hafnium tantalum boride (HfTaB₂) in P4/mmm | LDA | volume 12.4 Å³ per atom
indium gallium aluminum phosphide (In₂Ga₅AlP₈) in P3m1, +1% uniaxial strain along [1-100] | GFN1-xTB (tight binding) | volume 23.2 Å³ per atom